When Si DB with Si_2O backbonding near the Al2O3/Si(001) interface (0.6 Å into the Si from interface 1, the upper (001) face of Si against Al2O3, total charge 0, reaction: Si-H + NH3 → Si-NH2 + H2) is calculated with r²SCAN+rVV10 + transition-state theory with a kT/h prefactor (remark: one path at one site in one model; the bonds that change differ from those named; not checked against measurements), the base-10 logarithm of the zero-point-corrected forward rate in s⁻¹ at 125 °C is 1.1 and the base-10 logarithm of the zero-point-corrected forward rate in s⁻¹ at 400 °C is 6.2.